DD-RSH-CAM run on delafossite YCuO2 [R-3m], As substituting for O, 1 in 14 finished: total spin magnetic moment of the cell = 1 μB, maximum local spin moment = 0.269 μB
rSCAN run on ScGa2AlN4 [Pm, #6], Pb_Sc center, 1 in every 4 substituted finished: total spin magnetic moment of the cell = 1 μB, maximum local spin moment = 0.209 μB
r2SCAN+D3(BJ) run on Zn2TiO4 [P4322], Bi substituting for Zn (6-fold site), 1 in 8 finished: total spin magnetic moment of the cell = 1 μB, maximum local spin moment = 0.429 μB
PBEsol+D3(BJ) run on Cd2HgSTe2 [I-4m2], Sb substituting for S, 1 in 5 finished: total spin magnetic moment of the cell = 0.903 μB, maximum local spin moment = 0.162 μB